{"compound": "CaPd2InGa", "space_group": "P4/nmm", "method": "r2SCAN", "volume [Å³ per atom]": 20.4}
{"compound": "Sr2HfS4", "space_group": "Pbam", "system": "Te substituting for S (next to 2 Hf), 1 in 16", "method": "AM05", "remark": "doubtful: it includes the strain energy of another functional's geometry", "substitution energy [eV]": 1.02}
{"compound": "K3PtH5", "space_group": "P4/mbm, no. 127", "system": "Au_{Pt}, 1 in 4", "method": "MACE-MPA-0 (machine-learned potential)", "substitution energy [eV]": 1.53}
{"compound": "Hf2Ta2C3", "space_group": "R3m, no. 160", "system": "(11-20)-oriented surface, 4.8 Å film", "method": "r2SCAN", "density of states within about 0.2 eV of the Fermi level [states/eV per atom]": 0.692}
{"compound": "zinc metasilicate (ZnSiO3)", "space_group": "Ibam, no. 72", "system": "Co_{Si}, 1 in 8", "method": "PBEsol", "net spin moment of the cell [μB]": 5, "largest spin moment on one atom [μB]": 2.967}
{"compound": "W2S3Te", "space_group": "C2/m, no. 12", "system": "two-dimensional structure, 1 layer", "method": "HISS", "theoretical band gap [eV]": 2.16}
{"compound": "silicon monotelluride (SiTe)", "space_group": "C2, no. 5", "system": "two-dimensional structure, 3 layers", "method": "HSE06+D3", "mean distance to the nearest neighbour [Å]": 2.450, "height between the outermost atoms [Å]": 18.05, "mean spacing of the layers [Å]": 7.059}
{"compound": "Sc2Ti2N3", "space_group": "P-1, no. 2", "method": "HSE06", "density of states within about 0.4 eV of the Fermi level [states/eV per atom]": 0.283}